{"formula": "Si-substituted GaAlAs₂ (P-4m2, 12.5% of the Ga sublattice, dopant concentration 1.4×10²¹ cm⁻³)", "case": "ordered alloy, neutral dopants in a periodic supercell, undoped r2SCAN lattice parameters, without SOC", "xc": "LAK on r2SCAN geometries", "remark": "not checked against measurements", "Γ-valley energy relative to the conduction band minimum in the undoped host [eV]": 0.142, "shift of the Γ-point conduction band valley relative to E_C after doping [eV]": -0.042, "undoped-host energy of the Γ–M conduction valley 0.94 of the way from Γ toward M, measured from the CBM [eV]": 0.247, "doping-induced change in the energy of the electron valley at 0.94 along the Γ→M line above the conduction band edge [eV]": 0.056}
{"formula": "GaAlAs₂ in the P-4m2 structure with 3.12% substitution of Al by Be (3.4×10²⁰ cm⁻³)", "case": "ordered alloy, neutral dopants in a periodic supercell, undoped r2SCAN lattice parameters, without SOC", "xc": "r²SCAN", "remark": "not checked against measurements", "Γ-valley energy relative to the conduction band minimum in the undoped host [eV]": 0.074, "shift of the Γ-point conduction band valley relative to E_C after doping [eV]": 0.003, "undoped-host energy of the Γ–M conduction valley 0.94 of the way from Γ toward M, measured from the CBM [eV]": 0.304, "doping-induced change in the energy of the electron valley at 0.94 along the Γ→M line above the conduction band edge [eV]": 0.006}